Calculated properties

BiSc3Te2 in Immm, no. 71 by PBEsol -> energy of formation -1.03 eV per atom